Simulation summary

Compound; Space group; Functional; r2SCAN electron-phonon coupling strength
TiMo2C2; P-3m1; linear response in r²SCAN; 0.43
tetragonal Ac2PbSe; P4/mmm, No. 123; linear response in r²SCAN; 0.11
orthorhombic CaIrGa4; Pmma, No. 51; linear response in r²SCAN; 0.38
WRhPt; Imm2; linear response in r²SCAN; 0.42
tetragonal NbMo3N; P4/nmm, No. 129; linear response in r²SCAN; 0.34
orthorhombic Tm5Pb2Ge2; Cmce, No. 64; linear response in r²SCAN; 0.33
hexagonal Mg2CuAl3; P63/mmc, No. 194; linear response in r²SCAN; 0.37
Sc5MoTcC7; Amm2; linear response in r²SCAN; 0.25
tetragonal SrCuAl3; I4mm, No. 107; linear response in r²SCAN; 0.31
rhombohedral ScNbC2; R-3m, No. 166; linear response in r²SCAN; 0.29
CrB-type scandium monosilicide; -; linear response in r²SCAN; 0.24
rhombohedral Ac3Os; R-3c, No. 167; linear response in r²SCAN; 0.32